DFT results

1. bare cubic TaN(100), distorted, surface Ta atom (bonded to 5 N, and to P of the adsorbate; 0.6 Å below the adsorbate-free surface's top heavy atom) beside intact adsorbed PH3, coverage 0.65 per nm²: r²SCAN on r²SCAN+rVV10 geometries (remark: the thin slab distorts; the surface is metastable, as it has a lower form) ground-state Bader charge of Ta 1.79 e, Q_Bader of Ta (final state, incl. core-hole charge) 1.28 e